First-principles data

At the GGA-PBEsol level, antipolar orthorhombic (Pbca) HfO2 with La on 12.5% of the cation sites and compensating vacancies on 3.12% of the O sites, with the dopants filling adjacent cation planes in turn, normal to the polar phase's a axis (unstrained Hf$_{28}$La$_4$O$_{62}$ supercell) (remark: not checked against measurements) shows an energy relative to the polar orthorhombic Pca2_1 phase of -18.8 meV per formula unit. According to optB88-vdW on rev-vdW-DF2 geometries, an ordered monolayer of the thiol C8H18S (R-SH → RS* + H*, R = octyl, H* on a surface anion) on bare RuO2(110) (5.1 molecules per nm², 2 per cell) (remark: this kind of calculation missed its lab check; r2SCAN+rVV10's magnetism here may be an artefact; such changes were mostly too negative; noisy by about 0.05 eV; a packing that reacted further is lower, so the layer may not last; without spin, though the layer may be magnetic) has a work-function modification Δϕ due to the coating of -2.13 eV. At the ωB97M-V/SMD//B3LYP-D4 with no outer waters level, aqueous [Rh(NO3)(H2O)5]²⁺ (octahedral, singlet, ligand bound by 1 O; ligand, in any protonation state: nitrate) shows a Wiberg index of the rhodium–oxygen bond to the ligand of 0.43, a lowest Rh–OH2 Wiberg bond index of 0.34 and a highest Wiberg bond index (WBI) between Rh and a coordinated water molecule of 0.38. According to r²SCAN, an In atom (bonded to 6 O at 2.03 to 2.30 Å) in amorphous In-Zn-O with In:Zn = 1:3 (defect-free, melt-quenched sample 7) (remark: such values missed their lab check, which had only other elements; a learned potential made the glass) has a nuclear quadrupole interaction constant C_Q(¹¹⁵In) of 205 MHz and a quadrupolar asymmetry parameter η$_Q$ of 0.69. According to optB88-vdW//rev-vdW-DF2, Ni(CH$_3$N(CH$_3$)CH$_2$C(CH$_3$)O)/NiAl(100) (Al-terminated) (remark: the same calculation in rev-vdW-DF2 missed its lab check) has a formation energy w.r.t. Ni(s) + CH$_4$(g) + H$_2$O(g) + NH$_3$(g) + H$_2$(g) of 1.96 eV. According to binary-encounter-Bethe (BEB) theory on G0W0 levels//ωB97X-D3(BJ), gaseous MoCp2Br (name: bromobis(cyclopentadienyl)molybdenum) (remark: not checked against measurements) has a Maxwellian electron-impact ionization rate coefficient at T$_e$ = 2 eV of 2.9e-15 m³/s, a Maxwellian electron-impact ionization rate coefficient at T$_e$ = 3 eV of 1.5e-14 m³/s, a Maxwellian electron-impact ionization rate coefficient at T$_e$ = 5 eV of 7.2e-14 m³/s and a Maxwellian electron-impact ionization rate coefficient at T$_e$ = 10 eV of 3e-13 m³/s. At the DD-PBE0 on HSE06 geometries level, the nitrogen–vacancy complex (NO–VO) in A-lanthanum oxide (charge 0, spin 1/2, on the O site with 6 La at a mean 2.73 Å and the O site with 4 La at a mean 2.39 Å, about Cs symmetry, nucleus: La with 6 O at 2.36 to 2.85 Å and 1 N at 2.41 Å, 5.49 Å from the atom with the most spin) shows a Voronoi spin population of the atom of 0.001 electrons. According to RPBE//rev-vdW-DF2, the reaction Rh(EtCp)(cod)* → Rh(cod)* + (EtCp)* on Rh(111) precovered with 1.3 (EtCp) per nm² (1.57 nm² cell, cod: 1,5-cyclooctadiene) (remark: the path may rise further; any barrier to entering the layer is left out; only an estimate, as no saddle converged) has an E$_{TS}$ − E(gas-phase reactant) of 1.97 eV.